With GFN1-xTB (tight binding), we obtain for SiSn (R3m, No. 160) a cell volume per atom of 27.5 Å^3/atom.
Calculations on PtAgCu$_2$ (P4/mmm, No. 123) with MS2 yield a density of states N(E) averaged over approximately E$_F$ ± 0.2 eV of 0.286 states/eV per atom.